Simulation summary

Compound & Symmetry & Functional & Shear modulus [GPa] & Young's modulus [GPa] & observed \\
\hline
HfTi$_{7}$ & P$\bar{6}$m2 & r2SCAN & 53 & 138 & - \\
LiBe$_{2}$AlP$_{2}$Se & P6$_{3}$ & r2SCAN & 56 & 136 & - \\
LiCdIn3Bi4 & P-43m & r²SCAN+rVV10 & 15 & 40 & - \\
K$_{2}$LaTi$_{2}$OsO$_{9}$ & P$\bar{3}$m1 & r²SCAN+U & 113 & 284 & - \\
4H-SiC & P63mc & r2SCAN & 202 & 468 & Young's modulus 440 GPa (4-layer polytype, ceramic, mixed 4H/6H, powder with 0.22 wt% O, 3.19 g/cm3); SiC (phase not stated): shear modulus 174 GPa (ceramic, reaction bonded, density 3210 kg/m3) \\
YTi$_{15}$O$_{24}$ & P1 & r²SCAN+U & 68 & 181 & - \\
Ti$_{4}$Cr$_{2}$AlSn & I$\bar{4}$2d & r2SCAN & 61 & 153 & - \\
CaAg$_{2}$S$_{2}$ & I4$_{1}$/amd & r2SCAN & 20 & 53 & - \\